Computed values

compound, case, functional, remark, energy per unit area to cleave the MoSi₂ just behind its interfacial layer [J/m2]
the coincidence interface of tetragonal MoSi2(110) with Ta-terminated WC-type TaN(0001), "matched at 4:9 surface cells, rotated by 0.1°, TaN strained by 2.8% and 2.5%", r2SCAN meta-GGA, not checked against measurements; an idealized interface, 3.77
coincidence interface of tetragonal MoSi2(110) with two sheets of graphene, "4:13 interface supercell, layers twisted by 13.9°, graphene lattice strained 2.1% and 1.8%", r2SCAN+rVV10, not checked against measurements; an idealized interface; its electronic or magnetic state is unsure, 4.67
coincidence interface of tetragonal MoSi2(110) with TiN(001), "6:12 heterointerface supercell, azimuthal angle 1.7°, misfit strain of 2.7% and -3.8% accommodated in TiN", r2SCAN+rVV10, "not checked against measurements; an idealized interface; the partner is strained, as a thick film wouldn't be", 3.78